First-principles data

When delafossite cuprous ferrite (start: r²SCAN+U) is calculated with spin-polarised G0W0 from r2SCAN+U, the E(lowest empty d) − E_CBM (G0W0, r2SCAN+U starting point) is 0.00 eV.